Relaxed structures from a DFT study of the etch step (*Si)2SiF2 + F(g) → (*Si)SiF3 + *Si• (F• breaking the Si-Si back bond; once the site has reacted with 1 F2) on Si0.5Ge0.5(100)-(2×1), with one F on each dimer atom

They can include metastable forms and reference structures, such as a clean host or a free molecule. Learned potentials proposed many of the starting structures, and made any amorphous part.

A slab (F10Ge28H16Si28), relaxed in r2SCAN+rVV10 with the first 32 atoms held:
82
Lattice="11.0667 0 0 0 11.0667 0 0 0 22.5" pbc="T T F"
H 3.598 0.842 6.015
H 9.121 0.841 6.005
H 4.704 1.916 6.021
H 10.257 1.954 6.036
H 0.807 3.582 6.037
H 6.372 3.599 6.016
H 1.93 4.685 6.029
H 7.483 4.721 6.046
H 9.133 6.326 6.044
H 3.584 6.371 6
H 4.724 7.489 6.036
H 10.237 7.505 6.044
H 0.831 9.102 6.049
H 6.342 9.119 6.042
H 1.928 10.234 6.016
H 7.467 10.225 6.018
Ge 2.767 0 6.959
Ge 8.3 0 6.959
Si 0 2.767 6.959
Ge 5.533 2.767 6.959
Ge 2.767 5.533 6.959
Si 8.3 5.533 6.959
Si 0 8.3 6.959
Si 5.533 8.3 6.959
Si 1.383 1.383 8.343
Ge 6.917 1.383 8.343
Si 4.15 4.15 8.343
Ge 9.683 4.15 8.343
Si 1.383 6.917 8.343
Si 6.917 6.917 8.343
Ge 4.15 9.683 8.343
Ge 9.683 9.683 8.343
Si 2.734 2.792 9.673
Si 0.044 5.529 9.699
Ge 5.537 5.528 9.73
Ge 2.755 8.274 9.741
Si 8.277 8.293 9.684
Si 5.533 11.056 9.711
Ge 11.063 0.045 9.764
Ge 8.323 2.748 9.786
Ge 4.108 1.373 11.028
Ge 9.683 6.916 11.028
Si 1.374 4.136 11.085
Si 6.934 4.16 11.086
Si 1.398 9.695 11.062
Ge 6.904 9.662 11.111
Si 9.707 1.405 11.214
Ge 4.157 6.918 11.22
Ge 5.531 2.771 12.412
Si 8.291 5.546 12.389
Ge 0.014 8.356 12.432
Si 2.735 11.033 12.408
Si 0.041 2.8 12.518
Ge 2.721 5.464 12.587
Si 5.567 8.314 12.593
Ge 8.302 11.054 12.577
Si 1.421 1.353 13.788
Si 6.957 6.845 13.845
Si 4.166 9.791 13.823
Ge 9.665 4.216 13.86
Ge 1.265 6.902 13.942
Si 9.71 9.645 13.894
Ge 6.848 1.399 13.954
Ge 4.216 4.113 13.976
Si 11.03 0.075 15.11
Ge 3.259 2.182 15.112
Ge 7.764 3.335 15.109
Si 6.052 5.1 15.138
Ge 8.786 7.776 15.091
Ge 2.94 8.2 15.131
Si 5.02 0.454 15.153
Si 10.511 6.015 15.179
F 4.191 6.962 15.334
F 10.054 1.088 15.854
F 0.811 10.367 16.206
F 5.371 0 16.636
F 2.719 2.549 16.727
F 5.841 5.404 16.683
F 10.874 5.612 16.673
F 8.294 8.236 16.698
F 8.176 3.018 16.769
F 2.671 8.569 16.786

A slab (F10Ge28H16Si28), relaxed in r2SCAN+rVV10 with the first 32 atoms held:
82
Lattice="11.0667 0 0 0 11.0667 0 0 0 25" pbc="T T F"
H 3.598 0.842 6.015
H 9.121 0.841 6.005
H 4.704 1.916 6.021
H 10.257 1.954 6.036
H 0.807 3.582 6.037
H 6.372 3.599 6.016
H 1.93 4.685 6.029
H 7.483 4.721 6.046
H 9.133 6.326 6.044
H 3.584 6.371 6
H 4.724 7.489 6.036
H 10.237 7.505 6.044
H 0.831 9.102 6.049
H 6.342 9.119 6.042
H 1.928 10.234 6.016
H 7.467 10.225 6.018
Ge 2.767 0 6.959
Ge 8.3 0 6.959
Si 0 2.767 6.959
Ge 5.533 2.767 6.959
Ge 2.767 5.533 6.959
Si 8.3 5.533 6.959
Si 0 8.3 6.959
Si 5.533 8.3 6.959
Si 1.383 1.383 8.343
Ge 6.917 1.383 8.343
Si 4.15 4.15 8.343
Ge 9.683 4.15 8.343
Si 1.383 6.917 8.343
Si 6.917 6.917 8.343
Ge 4.15 9.683 8.343
Ge 9.683 9.683 8.343
Si 2.734 2.792 9.673
Si 0.044 5.529 9.699
Ge 5.537 5.529 9.731
Ge 2.755 8.275 9.741
Si 8.276 8.293 9.684
Si 5.533 11.056 9.711
Ge 11.064 0.045 9.764
Ge 8.324 2.748 9.785
Ge 4.108 1.373 11.028
Ge 9.683 6.915 11.028
Si 1.374 4.136 11.085
Si 6.934 4.16 11.086
Si 1.398 9.696 11.062
Ge 6.904 9.663 11.112
Si 9.706 1.405 11.214
Ge 4.157 6.919 11.221
Ge 5.531 2.77 12.411
Si 8.291 5.545 12.389
Ge 0.014 8.356 12.432
Si 2.735 11.032 12.409
Si 0.041 2.801 12.517
Ge 2.721 5.464 12.587
Si 5.567 8.315 12.594
Ge 8.302 11.054 12.577
Si 1.421 1.354 13.788
Si 6.958 6.845 13.844
Si 4.166 9.792 13.825
Ge 9.666 4.216 13.86
Ge 1.266 6.903 13.942
Si 9.71 9.645 13.894
Ge 6.849 1.399 13.954
Ge 4.217 4.113 13.975
Si 11.036 0.072 15.109
Ge 3.259 2.184 15.111
Ge 7.765 3.334 15.109
Si 6.053 5.1 15.138
Ge 8.786 7.776 15.09
Ge 2.942 8.198 15.133
Si 5.02 0.456 15.153
Si 10.511 6.016 15.178
F 4.194 6.961 15.327
F 10.065 1.08 15.866
F 0.826 10.357 16.194
F 5.37 0.005 16.638
F 2.72 2.55 16.726
F 5.842 5.404 16.682
F 10.872 5.614 16.673
F 8.295 8.234 16.698
F 8.178 3.015 16.768
F 2.676 8.558 16.791

A slab (F11Ge28H16Si28, net moment 1 μB), relaxed in r2SCAN+rVV10 with the first 32 atoms held:
83
Lattice="11.0667 0 0 0 11.0667 0 0 0 25" pbc="T T F"
H 3.598 0.842 6.015
H 9.121 0.841 6.005
H 4.704 1.916 6.021
H 10.257 1.954 6.036
H 0.807 3.582 6.037
H 6.372 3.599 6.016
H 1.93 4.685 6.029
H 7.483 4.721 6.046
H 9.133 6.326 6.044
H 3.584 6.371 6
H 4.724 7.489 6.036
H 10.237 7.505 6.044
H 0.831 9.102 6.049
H 6.342 9.119 6.042
H 1.928 10.234 6.016
H 7.467 10.225 6.018
Ge 2.767 0 6.959
Ge 8.3 0 6.959
Si 0 2.767 6.959
Ge 5.533 2.767 6.959
Ge 2.767 5.533 6.959
Si 8.3 5.533 6.959
Si 0 8.3 6.959
Si 5.533 8.3 6.959
Si 1.383 1.383 8.343
Ge 6.917 1.383 8.343
Si 4.15 4.15 8.343
Ge 9.683 4.15 8.343
Si 1.383 6.917 8.343
Si 6.917 6.917 8.343
Ge 4.15 9.683 8.343
Ge 9.683 9.683 8.343
Si 2.732 2.791 9.668
Si 0.05 5.532 9.703
Ge 5.536 5.535 9.72
Si 8.279 8.289 9.682
Si 5.544 11.05 9.715
Ge 0.007 0.037 9.759
Ge 8.329 2.735 9.785
Ge 2.748 8.271 9.753
Ge 4.098 1.361 11.017
Ge 9.681 6.927 11.044
Si 1.38 4.141 11.087
Si 6.933 4.161 11.06
Si 1.374 9.689 11.093
Ge 6.921 9.654 11.123
Si 9.722 1.387 11.212
Ge 4.17 6.928 11.224
Ge 5.501 2.8 12.364
Si 8.293 5.525 12.373
Si 2.746 11.015 12.417
Si 0.047 2.79 12.505
Ge 11.023 8.389 12.491
Ge 2.723 5.487 12.579
Si 5.588 8.311 12.609
Ge 8.34 11.03 12.583
Si 1.426 1.35 13.768
Ge 9.672 4.194 13.838
Si 6.995 6.831 13.834
Si 4.184 9.785 13.847
Ge 6.821 1.428 13.874
Ge 4.223 4.129 13.969
Ge 1.274 6.937 13.96
Si 9.244 9.996 14.569
Si 5.04 0.479 15.136
Ge 3.265 2.188 15.089
Ge 7.769 3.308 15.084
Si 6.076 5.097 15.136
Ge 8.829 7.678 15.148
Si 0.134 0.062 15.243
Si 10.559 5.962 15.163
F 4.234 6.91 15.209
Ge 2.985 8.178 15.166
F 8.153 10.576 15.638
F 1.161 10.037 15.819
F 10.775 1.001 16.444
F 5.392 0.072 16.629
F 10.916 5.53 16.649
F 2.728 2.551 16.705
F 8.237 2.88 16.703
F 5.844 5.392 16.677
F 8.274 7.794 16.802
F 2.85 8.392 16.863

A slab (F11Ge28H16Si28, net moment 1 μB), relaxed in r2SCAN+rVV10 with the first 32 atoms held:
83
Lattice="11.0667 0 0 0 11.0667 0 0 0 25" pbc="T T F"
H 3.598 0.842 6.015
H 9.121 0.841 6.005
H 4.704 1.916 6.021
H 10.257 1.954 6.036
H 0.807 3.582 6.037
H 6.372 3.599 6.016
H 1.93 4.685 6.029
H 7.483 4.721 6.046
H 9.133 6.326 6.044
H 3.584 6.371 6
H 4.724 7.489 6.036
H 10.237 7.505 6.044
H 0.831 9.102 6.049
H 6.342 9.119 6.042
H 1.928 10.234 6.016
H 7.467 10.225 6.018
Ge 2.767 0 6.959
Ge 8.3 0 6.959
Si 0 2.767 6.959
Ge 5.533 2.767 6.959
Ge 2.767 5.533 6.959
Si 8.3 5.533 6.959
Si 0 8.3 6.959
Si 5.533 8.3 6.959
Si 1.383 1.383 8.343
Ge 6.917 1.383 8.343
Si 4.15 4.15 8.343
Ge 9.683 4.15 8.343
Si 1.383 6.917 8.343
Si 6.917 6.917 8.343
Ge 4.15 9.683 8.343
Ge 9.683 9.683 8.343
Si 2.728 2.797 9.667
Si 0.036 5.543 9.719
Ge 5.538 5.526 9.725
Ge 2.75 8.272 9.739
Si 8.282 8.292 9.685
Si 5.544 11.052 9.704
Ge 11.062 0.043 9.763
Ge 8.326 2.741 9.787
Ge 4.131 1.393 10.998
Si 1.358 4.118 11.091
Si 6.94 4.163 11.079
Ge 9.689 6.956 11.072
Si 1.41 9.708 11.058
Ge 6.91 9.654 11.107
Si 9.697 1.387 11.219
Ge 4.15 6.906 11.211
Ge 5.526 2.787 12.409
Si 8.287 5.543 12.393
Si 2.771 11.047 12.371
Si 0.033 2.762 12.534
Ge 0.05 8.406 12.492
Ge 2.712 5.448 12.579
Si 5.567 8.297 12.573
Ge 8.292 11.041 12.591
Si 1.465 1.329 13.741
Si 6.905 6.803 13.844
Si 4.183 9.784 13.777
Ge 6.822 1.395 13.944
Ge 9.66 4.196 13.854
Ge 1.277 6.882 13.943
Ge 4.177 4.085 13.988
Si 9.678 9.651 13.961
Ge 8.748 7.713 15.047
Si 5.01 0.428 15.15
Ge 3.233 2.132 15.126
Ge 7.756 3.319 15.103
Ge 2.865 8.297 15.084
Si 6.018 5.063 15.153
Si 10.504 5.997 15.162
F 10.402 1.333 15.736
F 4.04 7.198 15.781
Si 9.899 10.906 15.924
F 2.18 9.121 16.442
F 8.394 11.046 16.382
F 5.355 11.024 16.628
F 2.731 2.55 16.737
F 5.804 5.389 16.692
F 10.852 5.614 16.665
F 8.34 8.171 16.684
F 8.195 2.975 16.752
F 10.744 10.249 17.062

A slab (F11Ge28H16Si28, net moment 1 μB), relaxed in r2SCAN+rVV10 with the first 32 atoms held:
83
Lattice="11.0667 0 0 0 11.0667 0 0 0 25" pbc="T T F"
H 3.598 0.842 6.015
H 9.121 0.841 6.005
H 4.704 1.916 6.021
H 10.257 1.954 6.036
H 0.807 3.582 6.037
H 6.372 3.599 6.016
H 1.93 4.685 6.029
H 7.483 4.721 6.046
H 9.133 6.326 6.044
H 3.584 6.371 6
H 4.724 7.489 6.036
H 10.237 7.505 6.044
H 0.831 9.102 6.049
H 6.342 9.119 6.042
H 1.928 10.234 6.016
H 7.467 10.225 6.018
Ge 2.767 0 6.959
Ge 8.3 0 6.959
Si 0 2.767 6.959
Ge 5.533 2.767 6.959
Ge 2.767 5.533 6.959
Si 8.3 5.533 6.959
Si 0 8.3 6.959
Si 5.533 8.3 6.959
Si 1.383 1.383 8.343
Ge 6.917 1.383 8.343
Si 4.15 4.15 8.343
Ge 9.683 4.15 8.343
Si 1.383 6.917 8.343
Si 6.917 6.917 8.343
Ge 4.15 9.683 8.343
Ge 9.683 9.683 8.343
Si 2.734 2.787 9.673
Si 0.048 5.519 9.691
Ge 5.54 5.527 9.725
Ge 2.759 8.28 9.739
Si 8.272 8.298 9.679
Si 5.517 11.064 9.731
Ge 0 0.045 9.764
Ge 8.332 2.745 9.788
Ge 9.663 6.889 10.996
Ge 4.063 1.366 11.071
Si 1.381 4.131 11.08
Si 6.932 4.154 11.078
Si 1.386 9.682 11.062
Ge 6.922 9.679 11.117
Si 9.726 1.412 11.22
Ge 4.17 6.925 11.209
Ge 5.534 2.771 12.409
Si 8.275 5.547 12.387
Ge 0.001 8.316 12.394
Si 0.055 2.813 12.532
Si 2.678 11.005 12.472
Ge 2.738 5.463 12.564
Si 5.581 8.324 12.584
Ge 8.349 11.057 12.596
Si 4.179 9.783 13.82
Si 1.417 1.395 13.868
Ge 6.874 1.406 13.939
Ge 9.668 4.238 13.854
Ge 1.274 6.883 13.897
Si 6.98 6.88 13.852
Si 9.761 9.613 13.858
Ge 4.262 4.169 13.966
Si 5.053 0.456 15.129
Ge 3.348 2.224 15.073
Ge 7.77 3.347 15.101
Ge 8.831 7.798 15.091
Ge 2.863 8.256 15.087
Si 6.086 5.138 15.15
Si 10.533 6.025 15.175
F 9.672 0.81 15.631
F 4.035 7.1 15.7
Si 0.138 1.188 15.823
F 0.095 2.683 16.326
F 2.193 8.962 16.513
F 5.379 0.018 16.622
F 2.859 2.51 16.726
F 5.855 5.432 16.692
F 10.908 5.637 16.668
F 8.305 8.233 16.693
F 8.193 3.007 16.756
F 0.719 0.249 16.928

A slab (F11Ge28H16Si28, net moment 1 μB), relaxed in r2SCAN+rVV10 with the first 32 atoms held:
83
Lattice="11.0667 0 0 0 11.0667 0 0 0 25" pbc="T T F"
H 3.598 0.842 6.015
H 9.121 0.841 6.006
H 4.704 1.916 6.021
H 10.257 1.954 6.036
H 0.807 3.582 6.037
H 6.372 3.599 6.017
H 1.93 4.685 6.029
H 7.483 4.721 6.046
H 9.133 6.326 6.044
H 3.584 6.371 6
H 4.724 7.488 6.036
H 10.237 7.505 6.044
H 0.831 9.102 6.049
H 6.342 9.119 6.042
H 1.928 10.234 6.017
H 7.467 10.225 6.018
Ge 2.767 0 6.959
Ge 8.3 0 6.959
Si 0 2.767 6.959
Ge 5.533 2.767 6.959
Ge 2.767 5.533 6.959
Si 8.3 5.533 6.959
Si 0 8.3 6.959
Si 5.533 8.3 6.959
Si 1.383 1.383 8.343
Ge 6.917 1.383 8.343
Si 4.15 4.15 8.343
Ge 9.683 4.15 8.343
Si 1.383 6.917 8.343
Si 6.917 6.917 8.343
Ge 4.15 9.683 8.343
Ge 9.683 9.683 8.343
Si 2.728 2.797 9.667
Si 0.035 5.544 9.719
Ge 5.539 5.525 9.725
Ge 2.75 8.272 9.739
Si 8.283 8.292 9.686
Si 5.544 11.052 9.705
Ge 11.061 0.043 9.764
Ge 8.325 2.741 9.787
Ge 4.13 1.395 10.998
Si 1.357 4.118 11.091
Si 6.939 4.162 11.079
Ge 9.689 6.957 11.073
Si 1.41 9.708 11.059
Ge 6.913 9.656 11.108
Si 9.697 1.387 11.22
Ge 4.15 6.905 11.209
Ge 5.526 2.787 12.41
Si 8.287 5.54 12.394
Si 2.771 11.047 12.368
Si 0.033 2.761 12.535
Ge 0.051 8.406 12.494
Ge 2.712 5.448 12.577
Si 5.569 8.295 12.568
Ge 8.294 11.042 12.596
Si 1.458 1.321 13.742
Si 6.905 6.802 13.841
Si 4.184 9.782 13.77
Ge 6.822 1.395 13.947
Ge 9.659 4.194 13.857
Ge 1.278 6.88 13.942
Ge 4.172 4.082 13.989
Si 9.682 9.653 13.967
Ge 8.746 7.714 15.048
Si 5.008 0.424 15.147
Ge 3.227 2.125 15.126
Ge 7.75 3.321 15.105
Ge 2.852 8.312 15.08
Si 6.013 5.066 15.152
Si 10.504 5.996 15.162
F 10.439 1.313 15.775
F 4.008 7.238 15.838
Si 9.899 10.896 15.942
F 8.386 -0.001 16.363
F 2.124 9.183 16.389
F 5.352 11.017 16.624
F 2.732 2.541 16.74
F 5.794 5.401 16.687
F 10.853 5.615 16.665
F 8.325 8.169 16.682
F 8.192 2.982 16.755
F 10.695 10.213 17.099
